vdW-DF-cx predicts that InGaS2Te (Cc, monoclinic) has an energy of mixing from Ga2S2Te and In2S2Te in the Cc structure of 10.66 meV/atom.